Ni(CO)4 adsorbed on the Ni(111) surface was studied in rev-vdW-DF2 (remark: this method missed its lab check on binding energies; some starts fell apart, so it may be short-lived), where its Gibbs free energy change on adsorption (harmonic) at 200 °C and 10 Pa equals -1.46 eV, its Gibbs free energy change on adsorption (harmonic) at 300 °C and 10 Pa equals -1.19 eV and its Gibbs free energy change on adsorption (harmonic) at 400 °C and 10 Pa equals -0.93 eV.
a two-atom system of uncharged Ar and Kr in free space (lowest state found, E(AB) − E(A) − E(B)) was studied in scalar-relativistic ωB97M-V (remark: the same calculation in r2SCAN missed its lab check on noble gases' repulsion below 80 eV), where its interaction potential at an internuclear distance of 0.2 Å equals 11821.6 eV, its interaction potential at an internuclear distance of 0.25 Å equals 7232.2 eV, its interaction potential at an internuclear distance of 0.3 Å equals 4715.0 eV, its interaction potential at an internuclear distance of 0.35 Å equals 3257.0 eV, its interaction potential at an internuclear distance of 0.4 Å equals 2354.3 eV and its interaction potential at an internuclear distance of 0.45 Å equals 1716.2 eV.
Within HSE, oxygen atom at a regular site near the amorphous HfO2/amorphous InGaZn4O7 interface (5.4 Å into the amorphous HfO2 from interface 1, total charge +1, reaction: O-H → H on another O, sought towards the channel's middle) (remark: one path at one site in one model; the start is hardly a minimum; not checked against measurements) is found to have an activation energy of the forward reaction of 0.02 eV and an energy of reaction (final minus initial state) of -0.72 eV.
Within r2SCAN + transition-state theory with r2SCAN vibrations, Ir–vacancy pair on the Si sublattice in orthorhombic Ir1 Si1 (#62) (remark: this method missed its lab check on diffusion in compounds; the perfect crystal would probably distort at 0 K; the crystal distorts easily, so it may depend on the cell) is found to have a log10(D_defect,b / cm² s⁻¹) at 300 °C of -9.9.
the reaction CH3C(CH)CHC(CH2)CH2* + O* → CH3C(C)CHC(CH2)CH2* + OH* on Ru(10-15) was studied in harmonic transition-state theory on r2SCAN+rVV10//rev-vdW-DF2 (remark: the same calculation in rev-vdW-DF2 missed its lab check on barriers), where its log10 of the forward rate coefficient in s⁻¹ per surface site at 200 °C, for unit coverages of the reactants equals 2.7, its log10 of the forward rate coefficient in s⁻¹ per surface site at 300 °C, for unit coverages of the reactants equals 4.5, its log10 of the forward rate coefficient in s⁻¹ per surface site at 400 °C, for unit coverages of the reactants equals 5.8 and its 300 °C reverse rate constant per site at unit coverages, log10(k/s⁻¹) equals 0.4.
A surface Si atom (bonded to O and 2 C, and to O of the adsorbate; 1.3 Å below the adsorbate-free surface's top heavy atom) beside reacted acetone (turned into C4H9O (with CH3 from the slab, on Si)) on trimethylsilylated α-cristobalite SiO2(101) (2.4 OSiMe3/nm², 2.4 OH/nm²) (areal coverage of 0.61 per square nanometer) was studied in r2SCAN+rVV10 (remark: one of several forms of this termination; other products may be lower), where its bonded Si–O distance equals 1.67 angstrom, its length of the shortest silicon–carbon bond equals 1.85 angstrom, its length of the longest silicon–carbon bond equals 1.86 angstrom and its interatomic distance of the Si-O bond (substrate to adsorbate) equals 1.63 angstrom.
Within CCSD(T)//PBE0-D3(BJ), the gas-phase reaction Sn(vinyl)4 → SnH(vinyl)3 + C2H2 (remark: not checked against measurements) is found to have a reaction enthalpy change, ΔH_rxn (298 K) of 155.3 kJ mol⁻¹.
An In atom (bonded to 5 O; to 6 O without the defect; 2.22 Å from the defect) at an O vacancy (charge +2; the missing O was bonded to 3 In and 1 Ga; nearest metals In at 2.2 Å, In at 2.4 Å, Ga at 2.6 Å, In at 2.8 Å and In at 3.8 Å) in amorphous oxide with a metal composition of In:Ga:Zn = 4:1:1 was studied in LAK on r2SCAN geometries (remark: such values missed their lab check, which had only other elements; a learned potential made the glass; the sign means little, as η is near 1), where its ¹¹⁵In nuclear quadrupole coupling constant (C_Q) equals 130 MHz.
the gas-phase reaction S(OiPr)2 → S(OH)(OiPr) + propene was studied in PBE0-D3(BJ) (remark: not checked against measurements), where its reaction enthalpy change, ΔH_rxn (298 K) equals 83.7 kJ mol⁻¹ and its entropy of reaction, ΔS_rxn (T = 298 K, P = 1 bar) equals 189 J/(mol K).
Within PBEsol at r2SCAN's lattice, the H(i)–H(i) center in monoclinic ZrO2 (defect charge 0, C1 point symmetry) is found to have a d(H–H) at the defect of 0.774 angstrom.
the reaction CHCHCHCC* → CHCHCH* + C2* on Al-terminated θ-CuAl2(001) was studied in harmonic transition-state theory on rev-vdW-DF2 (remark: this method missed its lab check on barriers), where its log10(k1/s⁻¹), forward step, T = 200 °C equals 3.3, its log10(k1/s⁻¹), forward step, T = 300 °C equals 5.1, its log10(k1/s⁻¹), forward step, T = 400 °C equals 6.4 and its 300 °C reverse rate constant per site at unit coverages, log10(k/s⁻¹) equals 6.9.
Within harmonic transition-state theory on r2SCAN+rVV10//rev-vdW-DF2, scission of surface-bound CHC(C)O into surface-bound CCO and CH on Mo(110) (remark: the same calculation in rev-vdW-DF2 missed its lab check on barriers) is found to have a log10(k1/s⁻¹), forward step, T = 200 °C of 8.0, a log10(k1/s⁻¹), forward step, T = 300 °C of 8.9, a log10(k1/s⁻¹), forward step, T = 400 °C of 9.6 and a 300 °C reverse rate constant per site at unit coverages, log10(k/s⁻¹) of 0.3.
Within ωB97M-V/SMD//B3LYP-D4, the aqueous cleavage of the In-N bond of InCl2(H2O)-NH2 (a cluster model of InN) by HBr (3 further explicit waters, etchant at 1 mol/L, its parts already together, a path on which the metal first binds the new group) (remark: this method missed its lab check; the metal has fewer neighbors than in many solids, so may react far more easily than its film; the metal may hold too few waters; ωB97M-V's barriers on metals are below measured ones) is found to have a Gibbs free energy barrier at 25 °C (largest rise from the reactants or any preceding minimum) of 51.4 kJ mol⁻¹ and a base-10 logarithm of the per-bond Eyring rate in s⁻¹ at 25 °C and a pre-associated etchant concentration of 1 mol L⁻¹ of 3.8.
Within LDA, Sc-doped polar orthorhombic Hf0.5Zr0.5O2 (Pca2₁) with Sc on 6.25% of cation sites and charge-compensating vacancies on 1.56% of O sites (εxx = εyy = -1% referred to the polar phase's (001) plane, this phase's own lowest-energy orientation, one SQS realization, Hf15Zr15Sc2O63) (remark: not checked against measurements) is found to have a film energy relative to the polar orthorhombic phase (Pca2_1) film of 0.0 meV per formula unit.
Within harmonic transition-state theory on rev-vdW-DF2, the reaction Cu(acac)2* → Cu(acac)* + acac* on Cu(111) (acac: acetylacetonate) (remark: this method missed its lab check on barriers) is found to have a log10(k1/s⁻¹), forward step, T = 200 °C of 11.4, a log10(k1/s⁻¹), forward step, T = 300 °C of 11.6, a log10(k1/s⁻¹), forward step, T = 400 °C of 11.7, a 300 °C reverse rate constant per site at unit coverages, log10(k/s⁻¹) of 11.0 and a log₁₀ of the surface reaction probability per collision from the gas phase at 300 °C of 0.0.
Within B3LYP-D4/C-PCM with no outer waters, the monoanion [Co(C2H4O7P2)(H2O)3]⁻ in water solution (octahedral, quintet, ligand bound by 1 alcohol O and 2 phosphoryl O, protonated at phosphoryl O; ligand, in any protonation state: 1-hydroxyethane-1,1-diphosphonate) (remark: a ligand is largely a radical, so the oxidation state is only formal) is found to have a r(O–H) for the most positive H of 0.971 angstrom, a zero-point energy correction of 411.3 kJ mol⁻¹ and a cobalt coordination number (CN) of 6.